DFT results

| Formula | Space group | System | Method | Remark | Result |
|---|---|---|---|---|---|
| Ge₇C | Amm2 | +0.8% biaxial strain parallel to (001) | HSE06 hybrid DFT | - | density of states within about 0.2 eV of the Fermi level 0.063 states/eV per atom; energy relative to the unstrained cell 1.297 meV/atom; mean in-plane stress, positive in tension 1.210 GPa |
| NaBa4CuC2O10 | I-42m | - | HSE06 hybrid DFT | - | calculated smallest direct gap 3.505 eV |
| Lu₂S₂Te | Immm | - | optB88-vdW | - | formation energy -2.01 eV per atom |
| ZnGa₂SeSTe₂ | P1 | under biaxial strain of -3% in the (100) plane, other dimensions fixed | DD-PBE0 | - | calculated band gap 2.16 eV |
| HfSiP₂ | Pm | - | BEEF-vdW | - | formation energy -0.69 eV per atom |
| Cu₂Te₂S | C2/m | - | r2SCAN meta-GGA | - | shortest distance from S to its first shell of neighbours 2.262 Å; longest distance from S to its first shell of neighbours 2.525 Å |
| SrPbAlTaO₆ | F-43m | - | WC | doubtful: the cell and its end members may not have kept one structure | energy of mixing from Sr2AlTaO6 and Pb2AlTaO6 in the Fm-3m structure -0.851 meV/atom |
| BaMg₄Pb₂Si | P4/mmm | - | SCAN+rVV10 | - | formation energy -0.38 eV per atom |
| MgCd₂HgSe₄ | I-42m | +1.2% biaxial strain parallel to (001) | HSE06 hybrid DFT | - | lattice constant a 6.169 Å; lattice constant c 12.03 Å; density 5.554 g/cm³; mean distance to the nearest neighbour 2.619 Å; shortest distance from Cd to its first shell of neighbours 2.663 Å; longest distance from Cd to its first shell of neighbours 2.663 Å |
| WTaPd₄ | P4/mmm | - | SOGGA | - | formation energy -0.22 eV per atom |
| CaMgSe₂ | R-3m | - | r2SCAN meta-GGA | - | calculated smallest direct gap 3.443 eV |
| Mg5ZnTe6 | P-31m | -2% uniaxial strain along [0001] | HISS+SOC | - | calculated band gap 0.44 eV |
| Cu₂Co₂PtNi | P4/mmm | - | HLE17 | - | magnetic moment 0.65 μB per atom |
| BaRaSr₄S₆ | C2/m | - | DFT (PBEsol) | - | longitudinal speed of sound in a polycrystal 4.534 km/s; transverse speed of sound in a polycrystal 2.625 km/s; elastic Debye temperature 283.3 K |
| Al₆P₂As₃Sb | P-4m2 | - | DFT-LDA | - | formation energy -0.47 eV per atom |
| Sn₂Si₂Ge | R3m | - | DFT (PBEsol) | - | volume 26.1 Å³ per atom |